Computed values

Within harmonic transition-state theory on r2SCAN+rVV10//rev-vdW-DF2, the elementary step RuCl2(CO)3* → RuCl2(CO)2* + CO* on Ru(0001) at an Cl precoverage of 3.9 nm⁻² (surface cell area 1.02 nm²) (remark: the same calculation in rev-vdW-DF2 missed its lab check on clean surfaces' barriers; the layer rearranges into a higher form than its reference, and a lower one may exist; the saddle has no imaginary mode on a rigid slab; may be too fast, as any rise to the separated fragments isn't counted) is found to have a log10 k_fwd (s⁻¹) at 200 °C of 11.6, a log10 k_fwd (s⁻¹) at 300 °C of 11.6 and a log10 k_fwd (s⁻¹) at 400 °C of 11.7. Within r2SCAN+rVV10, a β-Si3N4(10-10) slab, initially unpassivated, carrying adsorbed hydrogen at an areal density of 13.6 atoms/nm² (1.32 nm² surface cell) (remark: a rebuilt layer, which a real surface needn't reach) is found to have an initial mean Bader charge on lifted surface Si with 2 bonds to added H of 3.11 e, a mean q_Bader(Si) after modification, lifted surface Si bonded to 2 added H atoms of 3.02 e, a d_avg of uncleaved silicon–nitrogen back bonds before the surface is modified (surface Si subsequently raised and coordinated by 2 added H) of 1.694 Å and an avg. Si–N backbond length, post-modification (intact bonds only, raised surface Si with 2 added H attached) of 1.746 Å. gaseous PdF(hfac) (name: fluoro(hexafluoroacetylacetonato)palladium) was studied in binary-encounter-Bethe (BEB) theory on Hartree-Fock orbitals with an ωB97M-V threshold (remark: not checked against measurements), where its peak electron-impact total ionization cross section (TICS) equals 19.6 Å² and its electron kinetic energy at the ionisation cross-section peak (E_peak) equals 114 eV. A free-standing 0.76 nm diameter [001] nanowire of orthorhombic dinickel silicide in Pnma, orthorhombic (30-atom Ni20Si10 repeat unit) was studied in r2SCAN meta-GGA (remark: magnetic here, unlike the bulk, perhaps spuriously), where its mean bond-length relaxation (d_relaxed − d_ideal)/d_ideal from the ideal cut equals -2.1 % and its largest center-to-center distance between atoms across the nanowire equals 6.8 Å. Within LAK on r2SCAN geometries, c-BN:Se (F-43m) with Se_N on 3.12% of N sites, 2.7×10²¹ cm⁻³ (non-SOC calculation, ordered array of neutral impurities, host at its undoped r2SCAN lattice constants) (remark: the same calculation in HSE06 missed its lab check) is found to have an electron optical mass (pristine host, rigid-band model, same carrier concentration) of 0.450 m_0 and an unscreened free-carrier plasma energy from rigid filling of the undoped host's conduction bands to the same electron concentration of 2.85 eV. Within rev-vdW-DF2, Zr_Se in free-standing monolayer 2H-WSe2 is found to have a charge state with the lowest formation energy at midgap EF of 0.00 e. Within r2SCAN+rVV10, the reaction La-O-H* + Ti(OMe)4 → La-O-Ti(OMe)3* + MeOH (next cycle's ligand exchange; following O-H* + LaCp3 → O-La(C5H5)2* + CpH and then O-La(C5H5)2* + H2O → O-La(C5H5)(OH)* + CpH and then O-La(C5H5)(OH)* + H2O → O-La(OH)2* + CpH; the grafted La is bonded to two O and two OH of the surface) on (101)-oriented alpha-cristobalite SiO2 with a silanol number of 4.9 OH/nm2 (all single silanols) (1.63 nm² supercell) (remark: the starting surface has a lower form) is found to have a highest occupied orbital energy E_HOMO of the reacted slab (vacuum level at zero, any gaseous product desorbed) of -6.65 eV, a vacuum-aligned lowest empty level of the slab after reaction and purge of any gaseous product of -1.70 eV and a Δμz per cell (z outward, surface after the step minus surface before, any gaseous product removed) of 0.36 e Å. Within r2SCAN on r2SCAN+rVV10 geometries, an F atom (in F6W; bonded to W, and to Zn of the surface; one of 3 alike) of reacted WF6 (split into F5W (on O and Zn) and F (on Zn)) on ZnO(10-10) (wurtzite), fluorinated, 11.9 F per square nanometre (at a coverage of 0.75/nm²) (remark: the surface is metastable, as it has a lower form; other products may be lower) is found to have a ground-state partial charge on F from Bader analysis of -0.69 e, a Bader charge on core-ionised F, counting the hole's positive charge of -0.01 e, an increase in the adsorbate's Bader electron population with the core hole (an overestimate of the charge transfer) of 0.22 and a spread of the F 1s initial-state shifts across like atoms (highest minus lowest) of 0.51 eV. one Br atom on freestanding graphene bearing a divacancy whose 4 pore-rim carbon atoms have been exchanged for O (at the TS for diffusion through the layer) was studied in RPBE-D3(0) on r2SCAN+rVV10 geometries (remark: bonds of the sheet break open), where its total m_spin equals 0.00 μ_B. Within G0W0@ωB97X-D3(BJ)//ωB97X-D3(BJ), gaseous SbCl2(OiPr) (name: dichloro(isopropoxo)antimony) (remark: not checked against measurements) is found to have an ionisation energy of occupied level 20, counted from the highest, degenerate levels grouped of 25.4 eV and an ionisation energy of occupied level 21, counted from the highest, degenerate levels grouped of 30.8 eV. Within r2SCAN molecular dynamics, the recoil ejection of AlF from the surface of AlN(0001), with NH2 on three in four of the top Al atoms and NH3 on the rest, then modified (NH2 replaced by F: 1.0 per nm²) (single trajectory, recoil energy 15.69 eV, whole AlF group kicked along the outward surface normal, 3 Al–N bonds to the surface, group's Al atom 2.52 Å below the topmost atom, 1.00 nm² cell, 0 K) (remark: may be off, as the trajectory didn't conserve energy well) is found to have a polar ejection angle θ of AlF(NH2)2 at the moment of escape of 23 °, an E_trans,∥(AlF(NH2)2) on clearing the surface of 0.20 eV, a kinetic energy of the AlF(NH2)2 group about its centre of mass as it comes free of 0.82 eV, a slab kinetic energy as AlF(NH2)2 clears the surface of 2.52 eV and a max atomic displacement (slab atoms, at the time of AlF(NH2)2 escape) of 1.42 Å. A Zn atom (in C2H5Zn; bonded to C, and to 3 Ta of the surface) of reacted ZnEt2 (split into C2H5Zn (on Ta) and C2H5 (on Ta)) on bare Ta(110) (coverage 0.81 per nm²) was studied in PBEsol ΔSCF on r2SCAN+rVV10 geometries (remark: not checked against measurements; other products may be lower), where its work-function-corrected Zn 2p3/2 core-level shift relative to Zn bonded to 2 C in gaseous ZnEt2 (adsorbate-free surface Φ added) equals -2.35 eV. an O vacancy near the interface of SiO2 on the polar faces of 4H-SiC (model 4) (3.3 Å into the amorphous SiO2 from interface 1, the Si face, (0001), of 4H-SiC against SiO2, total charge 0, reaction: Si-Si + a free H atom → Si• + H-Si, or a bridge of H) was studied in LC-ωPBE + transition-state theory with a kT/h prefactor (remark: one path at one site in one model; may include a change elsewhere in the stack; not checked against measurements), where its log10 k_−1 (k_−1 in s⁻¹, reverse step, ZPE-corrected) at 125 °C equals -15.7 and its log10 k_−1 (k_−1 in s⁻¹, reverse step, ZPE-corrected) at 400 °C equals -3.8. Within transition-state theory on RPBE with PBEsol's prefactor, an Al monomer at a close-packed step on V(110) (remark: the same calculation in r2SCAN+rVV10 missed its lab check on barriers) is found to have a rate constant k(25 °C) per path for descent of the step by hopping of 0.00013 s⁻¹, a rate constant k(100 °C) per path for descent of the step by hopping of 0.30 s⁻¹, a rate constant k(250 °C) per path for descent of the step by hopping of 2000 s⁻¹ and a rate constant k(400 °C) per path for descent of the step by hopping of 260000 s⁻¹. Within HSE06 hybrid DFT, an interstitial platinum atom (Pt_i) in α-alumina (charge -1, spin 1/2, about C1 symmetry, nucleus: O with 3 Al at 1.81 to 1.99 Å and 1 Pt at 2.15 Å, 2.15 Å from the atom with the most spin) (remark: this charge is never the stable one) is found to have a principal component of A(¹⁷O) with the smallest absolute value of -89.5 MHz, a principal component of A(¹⁷O) with the second-largest magnitude of -89.8 MHz, a principal component of A(¹⁷O) with the largest absolute value of -167 MHz and a core-polarization contribution to the ¹⁷O isotropic hyperfine coupling constant of 20.6 MHz. Within r2SCAN meta-GGA, Mg on In's site next to Si on In's site in bixbyite In2O3 in Ia-3 (charge 0, C1 symmetry, local vibrational mode: the 5th highest of 6 found about its light atoms, mostly of atoms other than the defect's Si and Mg, in a phonon gap) (remark: its lab check passed, but had no case like this; the structure may be metastable in r2SCAN; further local modes may be missing; may lie within the host's longitudinal optical band) is found to have a harmonic isotopic frequency shift on replacing ²⁴Mg with ²⁶Mg at the defect's Mg site of -0.6 1/cm and a Δω_harm (¹⁶O → ¹⁸O at a nearby O site) of -6.5 1/cm.